Calculations on trigonal N3NbTaV (P3) with PET-OMat-S (machine-learned potential) yield an aggregate shear-wave velocity VS of 4.089 km s⁻¹ and a ΘD (elastic) of 609.7 K.
Calculations on the monoclinic Mg4Se3Te (010) surface (Cm) (8.6 Å film) with PET-OMat-S+D3(BJ) (machine-learned potential) yield a surface energy σ of 0.5 J m-2.
With SevenNet-l3i5 (machine-learned potential), we obtain for Hf3ZrO8 (P-42m) a ΔHf of -3.5 eV/atom.
With GGA-PBEsol, we obtain for neutral interstitial N in monoclinic Al3N6Sc2Y (C2) (36-atom cell, from the pure elements) an E_form of 1.7 eV.